[r2SCAN on HSE06 geometries] hafnium zirconate (Pc), vacancy–Y defect pair (V(O)–Y(Zr)), polar orthorhombic phase, Hf and Zr in alternate (001) planes, charge 0, spin 1/2, on the O site with 1 Hf and 2 Zr at a mean 2.11 Å, about C1 symmetry, nucleus: Zr with 6 O at 2.01 to 2.25 Å, 3.59 Å from the atom with the most spin (remark: the isotropic part is numerically unsure by about 3 MHz; the isotropic part lacks core polarization; in a test radical the isotropic part was over 25% off the all-electron value): isotropic hyperfine parameter a for zirconium-91 = -38.1 MHz
[r2SCAN on HSE06 geometries] monoclinic ZrO2 (P21/c), Cl on O's site next to Sc on Zr's site, charge +1, spin 1/2, on the O site with 3 Zr at a mean 2.09 Å, about C1 symmetry, nucleus: Zr with 7 O at 2.04 to 2.27 Å, 2.18 Å from the atom with the most spin (remark: this charge is never the stable one; the isotropic part is numerically unsure by about 3 MHz; the isotropic part lacks core polarization; in a test radical the isotropic part was over 25% off the all-electron value): isotropic hyperfine parameter a for zirconium-91 = 8.12 MHz